DFT results

Calculations on α-MnS in Fm-3m (start: HSE06) with G0W0 from HSE06 yield a G0W0 quasiparticle band gap with an HSE06 starting point of 3.42 eV, a spin-conserving Eg^dir (G0W0/HSE06) of 3.84 eV, a splitting between majority- and minority-spin conduction band edges in HSE06-based G0W0 of 0.00 eV and an energy separation between spin-up and spin-down valence band maxima from one-shot GW on HSE06 of 0.00 eV.